First-principles data

PbMg5S3Se3 (Cm), at 8 GPa / MS2 / volume per atom 22 Å3/atom
half-Heusler ZrPtGe (F-43m, #216), constrained to the TiPtGe lattice / GW (G0W0 from PBE) / calculated minimum direct band gap 2.515 eV
wurtzite GaN (P63mc), +1% biaxial strain in the (0001) plane, other dimensions held / DFT-PBEsol / ε(0) 11; vs observed: unstrained GaN (2H, P63mc): static permittivity = 9.9 (300 K)
ReMoN₂O₂ (Pc, #7), pressurized to 2 GPa / DFT (r2SCAN) / calculated band gap 0.0 eV